{"compound": "Cu3NiO6", "space_group": "R3, No. 146", "method": "HSE06", "calculated band gap [eV]": 1.01}